Simulation summary

r2SCAN run on Ru3Ir3Nb2 in P-3m1, 2/2 superlattice finished: energy of formation = -0.4 eV per atom
PBEsol run on GaAlTi4O2 in P-3m1, 2/2 superlattice finished: energy of formation = -1.6 eV per atom
PBEsol run on AgTa3 in P4/mmm finished: energy of formation = 0.2 eV per atom
PET-OMat-S (machine-learned potential) run on Pd2VTa5 in P-4m2 finished: energy of formation = -0.1 eV per atom
LDA run on CuInBr4 in I-4 (remark: doubtful: it includes the strain energy of another functional's geometry) finished: energy of formation = -0.8 eV per atom
HSE06 run on Cu4Mg2CaSr in P4/mmm, 1/1 superlattice (remark: doubtful: it includes the strain energy of another functional's geometry) finished: energy of formation = 0.0 eV per atom
MACE-MPA-0 (machine-learned potential) run on Pd2IrFeLa2Sb4 in P2_1/m, 2/2 superlattice finished: energy of formation = -0.7 eV per atom
PBEsol run on BiSrHg4As in R-3m, 2/2 superlattice finished: energy of formation = -0.2 eV per atom